First-principles data

Q: What does PBEsol on r2SCAN geometries give for solute Ti atoms in cubic ZrN in Fm-3m (chemical potentials bounded by the elemental phases or spontaneous vacancy formation, competing compounds not considered) (remark: the same calculation in r2SCAN missed its lab check)?
A: The equilibrium activation energy for diffusion by the Zr vacancy mechanism, relative to its most stable site (Zr-rich limit) is 7.01 eV and the activation energy for Zr-vacancy-mediated diffusion at equilibrium under N-rich conditions, referenced to the most stable site is 4.03 eV.